Computed values

Crystal  Case  Theory  Remark  Result
decomposition of adsorbed CCHCHCHCH(C)O to adsorbed CHCHCHC and adsorbed CCHO on the Ru(101̄1) surface  -  RPBE//rev-vdW-DF2  -  energy barrier for the surface reaction from the adsorbed initial state 0.43 eV
*CH₃OH → *CH₂OH + *H on CH₂CHCH₂*-precovered Rh(111), 3.0 CH₂CHCH₂* nm⁻²  surface cell area 1.01 nm²  rev-vdW-DF2  this method missed its lab check on clean surfaces' barriers  energy barrier for the surface reaction from the adsorbed initial state 0.70 eV; transition-state energy relative to the separately adsorbed products 0.77 eV
dissociation of adsorbed SiH₂F₂ into adsorbed SiHF₂ and an adsorbed H atom on Si-terminated IrSi(011) (axes b < a < c)  -  rev-vdW-DF2  this method missed its lab check; the path may rise further; only an estimate, as no saddle converged; further bonds break past the saddle  energy barrier for the surface reaction from the adsorbed initial state 0.07 eV; TS energy vs. gas-phase reactant -0.20 eV
dissociation of adsorbed SiHF into adsorbed SiF and H on Si/Ti-terminated C54 TiSi₂(131) (a < b < c setting)  -  optB88-vdW//rev-vdW-DF2  the same calculation in rev-vdW-DF2 missed its lab check  energy barrier for the surface reaction from the adsorbed initial state 0.42 eV
dissociation of H₂O* into OH* and H* on the Si-terminated CoSi₂(111) surface precovered with 16.1 Si atoms/nm²  surface cell area 1.12 nm²  rev-vdW-DF2  this method missed its lab check on clean surfaces' barriers  energy barrier for the surface reaction from the adsorbed initial state 0.27 eV; transition-state energy relative to the separately adsorbed products 1.54 eV; TS energy vs. gas-phase reactant 0.10 eV
the reaction cyclo[CCH2CHCHCHCHCH2CH]* → cyclo[CCH2CHCHCHCHCHCH]* + H* on Al-terminated θ-CuAl2(001)  -  optB88-vdW//rev-vdW-DF2  the same calculation in rev-vdW-DF2 missed its lab check  energy barrier for the surface reaction from the adsorbed initial state 1.02 eV
reaction TiCp(NH)Cl* → TiCpNCl* + H* on N/Ti-terminated TiN(100)  -  RPBE//rev-vdW-DF2  -  energy barrier for the surface reaction from the adsorbed initial state 1.56 eV
CF₄(ads) → CF₃(ads) + F(ads) on the Ir(111) surface  -  optB88-vdW//rev-vdW-DF2  the same calculation in rev-vdW-DF2 missed its lab check  energy barrier for the surface reaction from the adsorbed initial state 1.98 eV; TS energy vs. gas-phase reactant 1.75 eV
the reaction C2H6* → 2 CH3* on Hf/N-terminated HfN(100)  -  r2SCAN+rVV10//rev-vdW-DF2  the same calculation in rev-vdW-DF2 missed its lab check; the program warned about an electronic state  energy barrier for the surface reaction from the adsorbed initial state 2.24 eV; TS energy vs. gas-phase reactant 1.84 eV
elementary step C₂H₂* + * → CHC* + H* on Mo₃Si(110) with Si termination  -  RPBE//rev-vdW-DF2  -  energy barrier for the surface reaction from the adsorbed initial state 1.02 eV; TS energy vs. gas-phase reactant -0.63 eV
CH₃CH(CH₂)OH(ads) → CH₃C(CH₂)OH(ads) + H(ads) on the Co(0001) surface  -  RPBE//rev-vdW-DF2  -  energy barrier for the surface reaction from the adsorbed initial state 0.44 eV
*CHNH₂ → *NH₂ + *CH on the Si-terminated (112) facet of tetragonal-phase MoSi₂  -  optB88-vdW//rev-vdW-DF2  the same calculation in rev-vdW-DF2 missed its lab check; the surface itself rearranges  energy barrier for the surface reaction from the adsorbed initial state 0.56 eV
dissociation of adsorbed CHNH₂ into adsorbed NH₂ and CH on the Al-terminated RuAl(100) surface  -  RPBE//rev-vdW-DF2  -  energy barrier for the surface reaction from the adsorbed initial state 0.62 eV
surface reaction MoO₂Cl₂_ads → MoOCl₂_ads + O_ads on Mo(110) with 14.3 × 10¹⁴ cm⁻² of preadsorbed Zn  surface cell area 1.12 nm²  RPBE//rev-vdW-DF2  -  energy barrier for the surface reaction from the adsorbed initial state 1.44 eV; TS energy vs. gas-phase reactant 1.48 eV; E_TS(covered) − E_TS(clean), both relative to the gas phase 4.28 eV
reaction Al(CH3CH(CH2)CH3)2(N(CH3)2)* → Al(CH3CH(CH2)CH3)2* + N(CH3)2* on Al-terminated Al3Ti(110)  -  optB88-vdW//rev-vdW-DF2  the same calculation in rev-vdW-DF2 missed its lab check  energy barrier for the surface reaction from the adsorbed initial state 0.86 eV; TS energy vs. gas-phase reactant -1.10 eV
the reaction CH3CH(CH)NCHCNC(CH2)CH2* → CH3CH(C)NCHCNC(CH2)CH2* + H* on Ni(111)  -  rev-vdW-DF2  this method missed its lab check  energy barrier for the surface reaction from the adsorbed initial state 0.58 eV
*CHOH → *CH + *OH on the Si-terminated (112) facet of tetragonal-phase WSi₂  -  r2SCAN+rVV10//rev-vdW-DF2  the same calculation in rev-vdW-DF2 missed its lab check; the surface itself rearranges  energy barrier for the surface reaction from the adsorbed initial state 0.54 eV
elementary step *NiF → *Ni + *F on the Si-terminated (111) surface of NiSi₂  -  RPBE//rev-vdW-DF2  the saddle is mainly another motion than the bond's breaking  energy barrier for the surface reaction from the adsorbed initial state 0.02 eV
CH₂* dissociation to CH* + H* on the CoAl(110) surface exposing both Al and Co  -  RPBE//rev-vdW-DF2  -  energy barrier for the surface reaction from the adsorbed initial state 0.06 eV
reaction Ir(acac)2* → Ir(acac)* + acac* on Al/Ir-terminated IrAl(110)  acac: acetylacetonate  r2SCAN+rVV10//rev-vdW-DF2  the same calculation in rev-vdW-DF2 missed its lab check; DFT didn't follow the whole path  energy barrier for the surface reaction from the adsorbed initial state 1.72 eV
dissociation of adsorbed SiO into adsorbed O and Si on W(110)  -  rev-vdW-DF2  this method missed its lab check  energy barrier for the surface reaction from the adsorbed initial state 0.11 eV; TS energy vs. gas-phase reactant -3.31 eV
reaction SiBr* → Br* + Si* on Si-terminated TiSi(210) (axes b < c < a)  -  RPBE//rev-vdW-DF2  -  energy barrier for the surface reaction from the adsorbed initial state 0.11 eV
reaction TaN* → Ta* + N* on N-terminated ε-TaN(10-11)  -  r2SCAN+rVV10//rev-vdW-DF2  the same calculation in rev-vdW-DF2 missed its lab check; the barrier may be far too high, as the path may not begin at the reactant's lowest pose  energy barrier for the surface reaction from the adsorbed initial state 1.85 eV
elementary step *TaCl → *Ta + *Cl on the Si-terminated (101̄2) surface of TaSi₂  -  RPBE//rev-vdW-DF2  -  energy barrier for the surface reaction from the adsorbed initial state 1.80 eV
the reaction cyclo[CCHCHCHCH]* → cyclo[CCCHCHCH]* + H* on Al-terminated Al3Ta(110)  -  r2SCAN+rVV10//rev-vdW-DF2  the same calculation in rev-vdW-DF2 missed its lab check  energy barrier for the surface reaction from the adsorbed initial state 1.24 eV
reaction Al(C2H5)3* → Al(C2H5)2* + C2H5* on Al/Ni-terminated NiAl(110) precovered with 4.3 CO per nm²  surface cell area 0.94 nm²  rev-vdW-DF2  this method missed its lab check on clean surfaces' barriers; it may split as it lands  energy barrier for the surface reaction from the adsorbed initial state 0.16 eV